formula  symmetry  system  functional  remark  surface energy [J/m2]
YB6  Pm-3m  (211) surface  DFT-r2SCAN  -  1.85
(20-1) Sc2SnO5 surface  C2/c  -  DFT-r2SCAN  -  0.88
(11-23) Mg4CdS5 surface  R3m  -  DFT-r2SCAN  may be polar  0.77
Zr3InN  Pm-3m  (110) surface  DFT-r2SCAN  -  1.74